r2SCAN with HSE06 band edges run on Li on ZnSe(001) (remark: this method failed a lab check: a barrier's change between two contacts on one III–V crystal; this method failed a lab check: a barrier's change between two nitrides or other such compounds on Si or Ge) finished: n-type barrier height = -0.15 eV, p-type barrier height = 2.44 eV
r2SCAN run on film of Pd₂Si on AlGaN₂(101̄0) finished: specific interfacial energy = 2.03 J/m2
r2SCAN+rVV10 run on I4/mcm Pt3Ge(112) on Fm-3m NbC(100) finished: ideal work of separation (W_sep) = 2.51 J/m2, minimum interfacial distance = 1.99 angstrom, V_CPD = 1.22 eV
r2SCAN+rVV10 with HSE06 band edges run on tetragonal Ba₂CaWO₆(110)/hexagonal InN(112̄0) interface finished: valence-band edge of Ba₂CaWO₆ above that of InN = -2.03 eV, conduction-band edge of Ba₂CaWO₆ above that of InN = 1.53 eV
HSE06 run on substitutional Pb on Ge or Si sites at the Si₀.₇₅Ge₀.₂₅/Si(110) interface, 2D concentration of 1.19×10¹⁴ atoms per cm² (remark: the alloy is an ordered stand-in) finished: energy of segregation from the silicon interior to the interface = -0.02 eV, segregation energy from bulk Si₀.₇₅Ge₀.₂₅ = -0.03 eV, partitioning energy (bulk Si₀.₇₅Ge₀.₂₅ minus bulk Si) = 0.01 eV, band line-up shift (Si₀.₇₅Ge₀.₂₅ minus Si) = 0.00 eV
r2SCAN run on crystalline Nb3Cd on amorphous ZrO2 with 4.5 O/nm² between them (remark: a learned potential made the glass) finished: separated-electrode WF = 4.501 eV, work of separation with slabs frozen at the interface geometry = 2.649 J/m2
r2SCAN run on film of crystalline MoTc on HfSiO₄ (remark: a learned potential made the glass; this method failed its lab check) finished: effective work function of the metal on the dielectric = 4.468 eV
r2SCAN run on film of crystalline Nb₃Ni on ZrO₂, with 7 interfacial O atoms per nm² (remark: a learned potential made the glass) finished: separated-electrode WF = 4.069 eV, work of separation with slabs frozen at the interface geometry = 2.825 J/m2
r2SCAN run on Mg incorporated on Al or Ga sites at the AlN/GaN(0001) heterojunction interface, 2D concentration of 2.85×10¹⁴ atoms per cm² finished: substitutional impurity energy on the gallium site in the bulk region of GaN, referenced to the principal interface site = 0.07 eV, energy on the Ga site in the fifth atomic layer of GaN relative to the main interface site = 0.04 eV, energy difference (Ga site in the 3rd atomic plane of GaN minus main interface site) = 0.01 eV, ΔE vs. main interface site (Ga site, GaN atomic layer 1) = 0.00 eV, energy at the Al site in the second atomic layer of AlN relative to the main interface site = 0.03 eV, substitutional impurity energy on the aluminum site in the bulk region of AlN, referenced to the principal interface site = 0.24 eV
r2SCAN+rVV10 run on hexagonal TiB₂(101̄1)/rhombohedral CaMgC₂O₆(213̄4) junction (remark: this method failed a lab check: work of separation) finished: ideal work of separation (W_sep) = 0.85 J/m2
r2SCAN with HSE06 band edges run on HfSi on InGaP2(001) (remark: this method failed a lab check: a barrier's change between two contacts on one III–V crystal; this method failed a lab check: a barrier's change between two nitrides or other such compounds on Si or Ge) finished: n-type barrier height = 0.90 eV, p-type barrier height = 0.83 eV
r2SCAN run on film of La₃Zr on Al₂O₃ (remark: a learned potential made the glass; this method failed a lab check: effective work function on HfO₂) finished: effective work function of the metal on the dielectric = 3.383 eV
r2SCAN+rVV10 with HSE06 band edges run on tetragonal AlInAs₂(112) [zincblende (110)]/rhombohedral Ga₇Te₁₀(011̄2) interface finished: valence-band edge of AlInAs₂ above that of Ga₇Te₁₀ = 0.14 eV, conduction-band edge of AlInAs₂ above that of Ga₇Te₁₀ = 0.05 eV
r2SCAN+rVV10 run on tetragonal Hf₂Si(001)/cubic C(100) junction finished: minimum interfacial distance = 2.10 angstrom
r2SCAN+rVV10 run on P42/mnm MgF2(101) on P42/mnm MoO2(100) (remark: this method missed its lab check) finished: film material's bulk k-value (static, out-of-plane) = 4.72, bulk electronic dielectric constant of the film material normal to the interface = 1.98
r2SCAN+rVV10 run on P6/mmm LaCu2(10-11) on I4/mcm Fe2B(101) finished: ideal work of separation (W_sep) = 2.90 J/m2, minimum interfacial distance = 2.07 angstrom, V_CPD = -1.39 eV